First-principles data

Formula	Symmetry	Case	Functional	Theoretical minimum direct band gap [eV]	lab value
S$_3$Ti	P2$_1$/m, monoclinic	two-dimensional (2D) nanosheet, thickness 1 layer	HSEsol	1.102	bulk S3Ti (P21/m): band gap 1.3 eV